Calculated properties

| Crystal | Space group | System | Functional | ΔE_sub [eV] |
|---|---|---|---|---|
| trigonal NbW4CN4 | #156 | B on the N site (site 2 of 4), 1-in-16 replacement | r2SCAN+D3(BJ)-ATM | -1.5 |